Computed values

ordered Hf₀.₅Zr₀.₅NbO₄ [P2/m] / PBE / min. Nb–1NN distance: 2.168 Å / distance from Nb to its farthest first-shell neighbor: 2.181 Å
TaNb3C2N2 [C2/m] / PBE / min. Nb–1NN distance: 2.189 Å / distance from Nb to its farthest first-shell neighbor: 2.280 Å
NbMoO₄ [C2/m] / r2SCAN / min. Nb–1NN distance: 1.929 Å / distance from Nb to its farthest first-shell neighbor: 2.080 Å
NbReSi₄ [C2/m] / PBE / min. Nb–1NN distance: 2.644 Å / distance from Nb to its farthest first-shell neighbor: 2.655 Å
ordered Ta₁.₅Nb₀.₅O₅ [Pm] / PBEsol / min. Nb–1NN distance: 1.884 Å / distance from Nb to its farthest first-shell neighbor: 2.219 Å
Ta₅Nb [P2/m] / r2SCAN / min. Nb–1NN distance: 2.846 Å / distance from Nb to its farthest first-shell neighbor: 2.866 Å
VNb₂TaO₈ [P2/m], -1.5% (100) biaxial strain, out-of-plane dimension fixed / PBE (remark: doubtful) / min. Nb–1NN distance: 1.899 Å / distance from Nb to its farthest first-shell neighbor: 2.160 Å